Calculated properties

| Formula | Symmetry | Case | Theory | Remark | Result |
|---|---|---|---|---|---|
| AlBNAs | P6̄m2 | - | PBE+D3(BJ) | - | orientationally averaged effective hole mass (harmonic average) 0.157 m₀ |
| Mg2Zn3O5 | Imm2 | +1% biaxial strain in the (010) plane | DFT (PBEsol) | - | orientationally averaged effective hole mass (harmonic average) 1.172 m₀; strain energy Es 1.522 meV per atom; mean in-plane stress σ∥ (positive = tensile) 2.229 GPa |
| YInF₆ | P4/mmm | (110) in-plane biaxial strain of +0.75% | r2SCAN+SOC | doubtful | orientationally averaged effective hole mass (harmonic average) 3.588 m₀ |
| moganite (silica) | - | uniaxial [001] strain of +2%, laterally clamped | r2SCAN meta-GGA | doubtful | orientationally averaged effective hole mass (harmonic average) 3.173 m₀ |
| BiIn3O6 | R3 | +2% biaxial strain in the (0001) plane, other dimensions held | DFT (PBEsol) | - | orientationally averaged effective hole mass (harmonic average) 2.403 m₀; mean in-plane stress σ∥ (positive = tensile) 7.079 GPa |
| ordered Ge₁.₅Sn₁.₅N₄ | Pm | - | DFT-LDA | doubtful | orientationally averaged effective hole mass (harmonic average) 2.155 m₀ |
| ordered MoS₁.₅Se₀.₅ | C2/m | (100) in-plane biaxial strain of +0.8% | DFT-LDA | - | orientationally averaged effective hole mass (harmonic average) 0.722 m₀ |
| HfTi₂GeO₈ | Imm2 | at the lattice parameters of HfSn₂GeO₈ | GLLB-SC | - | orientationally averaged effective hole mass (harmonic average) 2.474 m₀ |